First-principles data

Q: What does r2SCAN give for Eu2AlVO6 (Fm-3m)?
A: The density is 7.32 g cm⁻³, the cohesive energy is 6.17 eV atom⁻¹ and the electronic density of states at the Fermi level N(E_F) is 0.97 per eV per atom.

Task: estimate the r2SCAN result for Mn2NiCuAs2 (P-62m).
Answer: density 7.36 g cm⁻³, cohesive energy 3.77 eV atom⁻¹ and electronic density of states at the Fermi level N(E_F) 0.32 per eV per atom

Task: estimate the r2SCAN result for Ti2HgN (P63/mmc).
Answer: density 9.10 g cm⁻³, formation energy ΔE_cp relative to the most competing phases -47 meV per atom, cohesive energy 4.80 eV atom⁻¹ and electronic density of states at the Fermi level N(E_F) 0.46 per eV per atom

Task: estimate the r2SCAN+rVV10 result for CaNi2GaO6 (C2/m).
Answer: density 4.66 g cm⁻³, formation energy ΔE_cp relative to the most competing phases 26 meV per atom and cohesive energy 5.00 eV atom⁻¹

Q: What does r2SCAN give for LuMg2 (Fd-3m)?
A: The density is 5.01 g cm⁻³, the formation energy ΔE_cp relative to the most competing phases is -8 meV per atom, the cohesive energy is 2.63 eV atom⁻¹ and the electronic density of states at the Fermi level N(E_F) is 0.81 per eV per atom.

Q: What does r2SCAN+rVV10 give for Tl2HgTiTe4 (I-42m)?
A: The density is 7.64 g cm⁻³ and the cohesive energy is 3.00 eV atom⁻¹.

Q: What does PBE give for CrCoB2 (Pmmn)?
A: The density is 6.82 g cm⁻³, the formation energy ΔE_cp relative to the most competing phases is 13 meV per atom, the cohesive energy is 5.86 eV atom⁻¹ and the electronic density of states at the Fermi level N(E_F) is 0.46 per eV per atom.

Task: estimate the r2SCAN result for CsRu2O5F (Imma).
Answer: density 5.44 g cm⁻³, formation energy ΔE_cp relative to the most competing phases 67 meV per atom, cohesive energy 4.56 eV atom⁻¹ and electronic density of states at the Fermi level N(E_F) 0.15 per eV per atom

Task: estimate the r2SCAN result for Li6Mg3Bi4 (R3m).
Answer: density 5.07 g cm⁻³, formation energy ΔE_cp relative to the most competing phases 16 meV per atom and cohesive energy 2.38 eV atom⁻¹

Task: estimate the r2SCAN result for Mg3PtO5 (C2/m).
Answer: density 6.01 g cm⁻³, formation energy ΔE_cp relative to the most competing phases 36 meV per atom and cohesive energy 4.97 eV atom⁻¹

Task: estimate the r2SCAN+rVV10 result for Eu(PF6)Cl (P63/mmc).
Answer: density 4.18 g cm⁻³, formation energy ΔE_cp relative to the most competing phases 14 meV per atom and cohesive energy 4.49 eV atom⁻¹

Task: estimate the r2SCAN+rVV10 result for Cs2AgAsI6 (P-3m1).
Answer: density 5.02 g cm⁻³, formation energy ΔE_cp relative to the most competing phases 22 meV per atom and cohesive energy 2.53 eV atom⁻¹

Q: What does r2SCAN give for Mn7Ni2Sb8 (Cm)?
A: The density is 7.14 g cm⁻³, the formation energy ΔE_cp relative to the most competing phases is 92 meV per atom, the cohesive energy is 3.25 eV atom⁻¹ and the electronic density of states at the Fermi level N(E_F) is 0.55 per eV per atom.

Q: What does PBE give for Sr3Al2Ge2 (Immm)?
A: The density is 3.83 g cm⁻³, the formation energy ΔE_cp relative to the most competing phases is -45 meV per atom, the cohesive energy is 3.25 eV atom⁻¹ and the electronic density of states at the Fermi level N(E_F) is 0.28 per eV per atom.

Task: estimate the PBE result for Hf3N4 (P-43m).
Answer: density 8.37 g cm⁻³, formation energy ΔE_cp relative to the most competing phases 342 meV per atom and cohesive energy 7.01 eV atom⁻¹
As measured, Hf3N4 (cubic (c-Hf3N4), I-43d) has a density of 13.06 g/cm³.

Q: What does r2SCAN+U give for Li3MnScO3F2 (P3m1)?
A: The density is 3.41 g cm⁻³ and the formation energy ΔE_cp relative to the most competing phases is 64 meV per atom.

Task: estimate the r2SCAN result for KAg3Mn(CN)6 (P312).
Answer: density 2.93 g cm⁻³, formation energy ΔE_cp relative to the most competing phases 297 meV per atom and cohesive energy 4.99 eV atom⁻¹

Q: What does r2SCAN+rVV10 give for Co3FeSe8 (R-3)?
A: The density is 7.24 g cm⁻³, the formation energy ΔE_cp relative to the most competing phases is 17 meV per atom, the cohesive energy is 3.80 eV atom⁻¹ and the electronic density of states at the Fermi level N(E_F) is 0.32 per eV per atom.

Q: What does r2SCAN give for Hg5Ga2Ge2Se11 (P1)?
A: The density is 6.40 g cm⁻³, the formation energy ΔE_cp relative to the most competing phases is 41 meV per atom and the cohesive energy is 2.53 eV atom⁻¹.

Q: What does r2SCAN give for CoPtO4 (P21/c)?
A: The density is 9.92 g cm⁻³, the formation energy ΔE_cp relative to the most competing phases is 101 meV per atom, the cohesive energy is 4.40 eV atom⁻¹ and the electronic density of states at the Fermi level N(E_F) is 0.56 per eV per atom.

Q: What does r2SCAN+rVV10 give for FrIF (P21/c)?
A: The density is 5.93 g cm⁻³ and the formation energy ΔE_cp relative to the most competing phases is 28 meV per atom.

Task: estimate the PBE result for β-Mg2P2O7 (C2/m).
Answer: density 3.04 g cm⁻³, formation energy ΔE_cp relative to the most competing phases 8 meV per atom and cohesive energy 5.41 eV atom⁻¹
Experimentally, Mg2P2O7 (monoclinic, P21/c) has a density of 3.06 g/cm³.

Q: What does r2SCAN give for rock-salt ZrN (Fm-3m)?
A: The density is 7.25 g cm⁻³, the cohesive energy is 7.18 eV atom⁻¹ and the electronic density of states at the Fermi level N(E_F) is 0.32 per eV per atom.
As measured, it has a density of 7.09 g/cm³ (cubic, 298 K) and a cohesive energy of 7.48 eV per atom (NaCl type).

Q: What does r2SCAN give for CeFe8Si4 (I4/mmm)?
A: The density is 6.89 g cm⁻³, the cohesive energy is 4.86 eV atom⁻¹ and the electronic density of states at the Fermi level N(E_F) is 0.69 per eV per atom.